Compound	Symmetry	System	Method	Remark	Result	experimental value
monoclinic ordered Sr0.5Ca2.5Ga2As4	#5	-	r2SCAN+D3(BJ)	-	formation energy -1.0 eV per atom	-
1T-PdSe2	P-3m1	-	PBEsol+DMFT	-	largest lasting moment of a d shell in the paramagnet 0.029 μB; largest instantaneous moment of a d shell 0.960 μB; mass enhancement of the quasiparticles 1.036	-
tetragonal Nb2TaTiGe2	#99	-	SevenNet-0 (machine-learned potential)	doubtful: the cell is unstable against strain in DFT	bulk modulus 187 GPa	-
trigonal Al3Ru2	#164	-	PET-MAD-S 1.6 (machine-learned potential)	-	formation energy -0.5 eV per atom	-
cubic AlCu2Ru	#216	-	HSE12s	-	volume 13 Å³ per atom	-
rhombohedral Hf2CAl	#160	-	PBEsol	-	lowest optical phonon at the zone centre (negative if imaginary) 140.1 cm⁻¹; resistivity from phonons at 300 K (in the basal plane) 11.63 μΩ cm; resistivity from phonons at 300 K (along c) 111.7 μΩ cm; electron-phonon coupling constant λ 0.207; electrons' mean free path at 300 K 13.06 nm	-
rhombohedral Hf2CS	#166	-	PET-MAD-S 1.6 (machine-learned potential)	-	volume 15 Å³ per atom	-
tetragonal Al2ScSi	#139	-	SevenNet-l3i5 (machine-learned potential)	-	elastic constant C11 116.6 GPa; elastic constant C12 122.8 GPa; elastic constant C13 44.73 GPa; elastic constant C33 151.9 GPa; elastic constant C44 22.76 GPa	-
Cd2Hg3S3Se2	Imm2	-	GW (G0W0 from r2SCAN)	doubtful: differences from other cells or methods may come from unequal k-meshes, smearings or other settings	calculated band gap 0.4 eV	-
cubic Zn2Pd	#225	-	HSE06	-	formation energy -0.3 eV per atom	-
tetragonal SnCdK2S4	#121	biaxial ε∥ = +0.5%, (110) plane	SCAN0	-	calculated band gap 4.2 eV	unstrained SnCdK2S4 (monoclinic): band gap = 2.2 eV
tetragonal Zn2Ag2Sr	#139	-	HSE06	doubtful: it relaxed to a cell whose proportions differ from the given one's by over 8%	lowest optical phonon at the zone centre (negative if imaginary) 31.53 cm⁻¹	-
tetragonal CoRuNb2	#123	-	r2SCAN+rVV10	-	calculated band gap 0.0 eV	-
orthorhombic SnHfO4	#47	-	r2SCAN	-	bulk modulus 221 GPa	-
HfTi3N2	Amm2	-	r2SCAN+rVV10	-	volume 13 Å³ per atom	-
MoAs2	C2/m	at 10 GPa	r2SCAN	-	longest distance from Mo to its first shell of neighbours 3.244 Å; change in volume -5.700 %	-
hexagonal InNb4B2P	#187	-	r2SCAN	-	volume 15 Å³ per atom	-
monoclinic ordered PbSnSeS0.5Te0.5	#8	biaxial ε∥ = +2%, (001) plane	r2SCAN	doubtful: the cells may differ in a second way, such as a distortion that only some of them made, so their differences needn't come from the stated change	lowest optical phonon at the zone centre (negative if imaginary) -44.91 cm⁻¹	-
monoclinic BiCs4Sb3N4	#8	-	PBEsol	-	volume 36 Å³ per atom	-
Sn3Si5	R3m	-	MGGAC	-	density of states within about 0.2 eV of the Fermi level 0.131 states/eV per atom	-
ZnY2O4	Cmcm	-	PBEsol	without LO-TO splitting	highest zone-center phonon frequency 563 cm⁻¹	-
orthorhombic ZrHgCu2Se2Te2	#42	-	r2SCAN	-	lowest optical phonon at the zone centre (negative if imaginary) 25.20 cm⁻¹	-
Ta3VC2Si2	Pm	-	HSE06	-	calculated band gap 0.0 eV	-
trigonal VTiZr4N6	#156	-	r2SCAN	-	density 6.851 g/cm³; mean distance to the nearest neighbour 2.215 Å; lattice constant a 3.161 Å; lattice constant c 15.34 Å; mean distance from the V site to its 6 nearest neighbours 2.149 Å	-